Simulation summary

crystal, symmetry, system, functional, remark, ¹¹⁵In isotropic hyperfine constant [MHz], ¹¹⁵In dipolar hyperfine coupling T (A∥ = A_iso + 2T) [MHz]
bixbyite In2O3, Ia-3, "Si on In's site next to interstitial O, charge +2, spin 1/2, on the In site with 6 O at a mean 2.19 Å, about C1 symmetry, nucleus: In with 6 O at 2.11 to 2.21 Å, 4.47 Å from the atom with the most spin", PBEsol on HSE06 geometries, the isotropic part lacks core polarization, -22.1, 2.07
InGaZnO4, P2/m, "Li on Zn's site next to a vacancy of O, Ga and Zn ordered in rows, charge 0, spin 1/2, on the O site with 3 In and 1 Zn at a mean 2.12 Å, about Cs symmetry, nucleus: In with 6 O at 2.14 to 2.21 Å, 5.79 Å from the atom with the most spin", DD-PBE0 on HSE06 geometries, this charge is never the stable one; the isotropic part lacks core polarization, 51.3, 0.49